Simulation summary

When the reaction O-H* + SiCl4 → O-SiCl3* + HCl on amorphous SiO2 with 4.1 OH per nm² (1.45 nm² cell, gas at 10 Pa) is calculated with transition-state theory on rev-vdW-DF2//r2SCAN+rVV10 (remark: this method missed its lab check on sticking probabilities; one patch of a glass that a learned potential made; the adsorbed and transition states count from slightly different forms of the surface; the slab has a lower form), the log10 of the net rate per site in s⁻¹, ignoring competing reactions (150 °C) is -7.8, the log10 of the net rate per site in s⁻¹, ignoring competing reactions (250 °C) is -6.4, the log10 of the net rate per site in s⁻¹, ignoring competing reactions (350 °C) is -5.5 and the log10 of the net rate per site in s⁻¹, ignoring competing reactions (450 °C) is -4.7.